crystal; space group; system; theory; remark; isotropic ⁹¹Zr hyperfine coupling a [MHz]
zircon-type ZrSiO4; -; defect pair of a vacant O site and substitutional F on the O site, charge 0, spin 1/2, about Cs symmetry, nucleus: Zr with 6 O at 2.11 to 2.27 Å and 1 F at 2.28 Å, 3.07 Å from the atom with the most spin; r2SCAN on HSE06 geometries; "hardly checked against measurements for such a metal; this charge is never the stable one; much of the isotropic part may be the PAW potential's error; the isotropic part is numerically unsure by about 3 MHz; the orbital term is left out, and may be large; the isotropic part lacks core polarization; in a test radical the isotropic part was over 25% off the all-electron value"; -44.9
monoclinic ZrO2; P21/c; Ru on Zr's site, charge -1, spin 1/2, about C1 symmetry, nucleus: Zr with 7 O at 2.05 to 2.27 Å, 3.17 Å from the atom with the most spin; r2SCAN on HSE06 geometries; "hardly checked against measurements for such a metal; the isotropic part is numerically unsure by about 3 MHz; the isotropic part lacks core polarization; in a test radical the isotropic part was over 25% off the all-electron value"; -11.9
HfZrO4; Pc; Ta on Hf's site next to interstitial O, polar orthorhombic phase, Hf and Zr in alternate (001) planes, charge -2, spin 1/2, about C1 symmetry, nucleus: Zr with 7 O at 2.03 to 2.30 Å, 3.42 Å from the atom with the most spin; PBEsol on HSE06 geometries; "hardly checked against measurements for such a metal; the isotropic part is numerically unsure by about 3 MHz; the isotropic part lacks core polarization"; -0.78